{"compound": "Ti₆GaSi", "space_group": "P6̄m2, no. 187", "system": "neutral Ti vacancy (VTi) (site 1 of 2), 24-atom cell", "method": "PBEsol", "density of states within about 0.4 eV of the Fermi energy [states/eV per atom]": 1.086}
{"compound": "Ca3MgCuSe5", "space_group": "Imm2", "method": "TASK", "density of states within about 0.4 eV of the Fermi energy [states/eV per atom]": 0.404}
{"compound": "CaMg3Al8", "space_group": "P3m1", "system": "neutral Al vacancy (site 3 of 4), 36-atom cell", "method": "PBEsol", "density of states within about 0.4 eV of the Fermi energy [states/eV per atom]": 0.444}
{"compound": "TaS₂", "space_group": "R3̄m, no. 166", "system": "Al at the Ta position (AlTa), 1 in 8", "method": "HSE06+D3(BJ)", "density of states within about 0.4 eV of the Fermi energy [states/eV per atom]": 0.309}
{"compound": "Hf₂Nb₂VC₅", "space_group": "R3̄m, no. 166", "system": "neutral vanadium vacancy (Vac_{V}), 40-atom cell", "method": "PBEsol", "density of states within about 0.4 eV of the Fermi energy [states/eV per atom]": 0.279}
{"compound": "VPt₄SSe₉", "space_group": "P3m1, no. 156", "method": "rVV10", "density of states within about 0.4 eV of the Fermi energy [states/eV per atom]": 0.372, "spin polarization P close to the Fermi level [%]": 47.95, "highest spin magnetic moment among all atomic sites [μ_B]": 1.523}
{"compound": "V₃Cr₄", "space_group": "R3m, no. 160", "system": "Mn at the vanadium position (Mn_{V}) (site 1 of 3), 1 in 12", "method": "PBEsol", "density of states within about 0.4 eV of the Fermi energy [states/eV per atom]": 0.732}
{"compound": "ordered Sn₀.₅Ge₀.₄₃₇₅Si₀.₀₆₂₅", "space_group": "P1, no. 1", "method": "HSE06", "density of states within about 0.4 eV of the Fermi energy [states/eV per atom]": 0.056}